First-principles data

Bi2O8SSb4 [P-1] by r²SCAN → total (electronic + ionic) dielectric constant 42
CaMgO2 [R-3m], at the lattice parameters of MgCdO2 by GGA-PBEsol → total (electronic + ionic) dielectric constant 13
GaInSe2Te2Zn [C2] by GGA-PBEsol (remark: doubtful) → total (electronic + ionic) dielectric constant 13
Ag2Cl6NaSc [R3], biaxially strained by +1.5% in the (0001) plane by GGA-PBEsol → total (electronic + ionic) dielectric constant 11
beta′-molybdic anhydride [P21/c], biaxially strained by -2% in the (001) plane by GGA-PBEsol → total (electronic + ionic) dielectric constant 99 [experiment: unstrained MoO3 (phase not stated): static permittivity = 12 (77 K, at 10 kHz)]
ordered SiTe1.5S0.5 [C2] by GGA-PBEsol (remark: doubtful) → total (electronic + ionic) dielectric constant 12
cadmium metatitanate (CdTiO3) [Cmc21], at the lattice parameters of ZnTiO3 by GGA-PBEsol (remark: doubtful: two programs disagree under PBEsol) → total (electronic + ionic) dielectric constant 76 [experiment: unstrained CdTiO3 (phase not stated): static permittivity = 200 (293 K)]
SbAsN6 [R3], +1% uniaxial strain along [11-20] by GGA-PBEsol (remark: doubtful) → total (electronic + ionic) dielectric constant 16
trirutile zinc tantalate, +1.5% [001] uniaxial strain by GGA-PBEsol → total (electronic + ionic) dielectric constant 43 [experiment: unstrained ZnTa2O6 (Pbcn): static permittivity = 38 (ceramic, microwave frequency)]
As3PSi2Zn2 [C2], biaxially strained by +3% in the (001) plane by r²SCAN → total (electronic + ionic) dielectric constant 13
strontium disulfide (SrS2) [C2/c], at the lattice parameters of CaS2 by r²SCAN → total (electronic + ionic) dielectric constant 8
LaNa2S3ScSe [Pm], biaxially strained by +1% in the (010) plane by GGA-PBEsol → total (electronic + ionic) dielectric constant 19
Br2HK [R-3m], at the lattice parameters of KHCl2 by GGA-PBEsol → total (electronic + ionic) dielectric constant 5
BaBr5SbSr3 [Imm2], biaxially strained by -1.6% in the (010) plane by r²SCAN → total (electronic + ionic) dielectric constant 8
TlNbO4 [Pnc2], on the lattice of InNbO4 by r²SCAN+D3(BJ)-ATM → total (electronic + ionic) dielectric constant 29
BiF6HgLi [P3], +1% [0001] uniaxial strain by GGA-PBEsol (remark: doubtful: two programs disagree under PBEsol) → total (electronic + ionic) dielectric constant 32
AsCs2F5O [I4mm] by GGA-PBEsol → total (electronic + ionic) dielectric constant 6
BeHgS2 [Pmc21] by r²SCAN → total (electronic + ionic) dielectric constant 13
H2SeSr2 [I4/mmm], [110], [001] shear strain component = +6.75% by LDA → total (electronic + ionic) dielectric constant 12
Na3MoO3F3 [R3] by r²SCAN → total (electronic + ionic) dielectric constant 6
CGa2S [I-42d], at the lattice parameters of Al2CS by r²SCAN → total (electronic + ionic) dielectric constant 12
Cd5MgSe4Te2 [P31m] by GGA-PBEsol (remark: doubtful) → total (electronic + ionic) dielectric constant 10
AsCs2LiNa3Sb [Pm] by r²SCAN+D3(BJ) (remark: doubtful) → total (electronic + ionic) dielectric constant 11
zinc molybdenum oxide (ZnMoO4) [I41/a] by GGA-PBEsol → total (electronic + ionic) dielectric constant 24 [experiment: ZnMoO4 (P-1): static permittivity = 8.67 (ceramic, microwave frequency)]